Pb incorporated on the B sublattice (Pb_B) in Al₇BN₈ (Cm) (alloy with ordered site occupancies) was studied in r2SCAN, where its Bader charge on Pb for defect charge state q = +1 equals 1.62 e, its Bader charge on Pb for defect charge state q = 0 equals 1.27 e and its Bader charge on Pb for defect charge state q = -1 equals 1.00 e.